Calculated properties

Within DFT (PBEsol), the (130) surface of Sc6GaS4 [Cmcm] (another cut) is found to have a surface energy of 1.1 J/m².
Within r2SCAN meta-GGA, the (103) surface of Sc3HfSi8 [Pmm2] is found to have a surface energy of 1.4 J/m².
CaSiP$_{2}$(102) surface [P4$_{1}$2$_{1}$2] was studied in r2SCAN meta-GGA (remark: may be polar), where its surface energy equals 0.8 J/m².
Within r2SCAN meta-GGA, the (210) face of bismuth gallium nitride (BiGa$_{15}$N$_{16}$) [Im-3m] (remark: perhaps lowered by a distortion) is found to have a surface energy of 0.8 J/m².
Within r²SCAN+rVV10, ordered CdGeAs$_{0.5}$P$_{1.5}$(310) surface [C2] (remark: may be polar) is found to have a surface energy of 0.9 J/m².
L12 FePd$_{3}$(110) surface was studied in r2SCAN meta-GGA, where its surface energy equals 1.9 J/m².
Within r2SCAN meta-GGA, the (111) face of Sc-Pd-In compound Sc$_{2}$PdIn [Fm-3m] is found to have a surface energy of 1.2 J/m².
Within r2SCAN meta-GGA, the (100) surface of SnSi2O6 [C2/c] is found to have a surface energy of 1.1 J/m².
The (103) face of scandium titanium nitride (ScTi$_{2}$N$_{3}$) [Immm] was studied in r2SCAN meta-GGA, where its surface energy equals 1.4 J/m².
Within r2SCAN meta-GGA, the (113) face of Ca-Cu-Sn compound CaCu$_{2}$Sn$_{2}$ [P4/nmm] is found to have a surface energy of 0.9 J/m².
The (20-1) surface of PdN6O14 [P21/c] was studied in r²SCAN+rVV10, where its surface energy equals 0.2 J/m².
BaSrZrSnO$_{6}$(100) surface [F-43m] was studied in r²SCAN+rVV10, where its surface energy equals 1.4 J/m².
Within r²SCAN+U+rVV10, the (021) surface of PdSc4O8 [Cmmm] (remark: perhaps lowered by a distortion) is found to have a surface energy of 0.6 J/m².
Within r2SCAN meta-GGA, the (110) face of Tc-Fe-Ga compound Tc$_{3}$FeGa$_{4}$ [P4/mmm] is found to have a surface energy of 1.4 J/m².
Within r2SCAN meta-GGA, In$_{2}$SbSe(110) surface [P4/mmm] is found to have a surface energy of 0.3 J/m².
The (210) surface of Ce3TlO [Pm-3m] was studied in r²SCAN+rVV10, where its surface energy equals 1.3 J/m².